At the HSE06 level, the Sr_Hf–Nb_Hf center in monoclinic HfO2 in P2_1/c (charge -2, spin 1/2, about C1 symmetry, nucleus: Nb with 7 O at 1.93 to 2.32 Å, part of the defect and with the most spin) (remark: transition-metal guests' couplings missed their lab check; much of the isotropic part may be the PAW potential's error; the PAW potential put a test molecule's isotropic part far off; the orbital term is left out, and may be large) shows a principal component of A(⁹³Nb) with the smallest absolute value of -126 MHz, a ⁹³Nb HFC principal value (middle in magnitude) of -198 MHz, a ⁹³Nb principal hyperfine coupling constant of largest magnitude of -467 MHz and a core spin-polarization correction to the Fermi-contact hyperfine parameter a_iso of ⁹³Nb of -47.8 MHz.